{"formula": "Fe3Co2 intermetallic", "sg": "Fmmm", "case": "(010) face, t_film = 7.9 Å", "xc": "PBEsol", "mean NN distance [Å]": 2.376, "vertical distance between the film's topmost and bottommost nuclei [Å]": 5.983, "shortest interatomic contact [Å]": 2.346}
{"formula": "wurtzite aluminum nitride(11-20) slab", "sg": "P63mc", "case": "t_film = 9.4 Å", "xc": "r²SCAN+D4", "IP [eV]": 6.02, "experiment": "AlN (P63mc): ionisation energy = 9.5 eV (air-exposed epitaxial film, unchanged after sputter and anneal, synchrotron ARUPS)"}
{"formula": "Y3Ag2 intermetallic", "sg": "P4/mbm", "case": "(100) face, t_film = 12.5 Å", "xc": "PBE", "density of states within about 0.2 eV of the Fermi energy [states/eV per atom]": 1.162}
{"formula": "AlIn2GaAsP3", "sg": "Cm", "xc": "r2SCAN", "As–neighbour distance averaged over the 4 closest atoms [Å]": 2.524, "P–neighbour distance averaged over the 4 closest atoms [Å]": 2.470}